First-principles data

With DFT-HSE06, we obtain for La$_4$Se$_3$S$_3$ [Pmc2$_1$] a mean atomic volume of 26.6 Å³/atom. With PET-OMAD-S (machine-learned potential), we obtain for ScCdPt$_2$In$_2$ [P-4m2] a mean atomic volume of 21.5 Å³/atom. Calculations on NaLiSn2Cl6 [R3] with DFT-r2SCAN yield a mean atomic volume of 28.0 Å³/atom. Calculations on Y$_2$Ni$_2$Te [P-6m2] (-1% (0001) biaxial strain) with SevenNet-0 (machine-learned potential) yield a mean atomic volume of 22.2 Å³/atom. Calculations on Sc$_2$S$_3$ [R-3c] (-0.8% (11-20) biaxial strain) with DFT (LDA) yield a mean atomic volume of 19.9 Å³/atom. With DFT-HSE06, we obtain for stannite Cu2ZnSiTe4 [I-42m] (+1.2% biaxial strain in the (100) plane) a mean atomic volume of 27.2 Å³/atom. With SevenNet-0 (machine-learned potential), we obtain for LuTaS$_4$ [C2/c] a mean atomic volume of 21.3 Å³/atom. With SevenNet-0 (machine-learned potential), we obtain for Ta6O [C2/m] a mean atomic volume of 16.7 Å³/atom.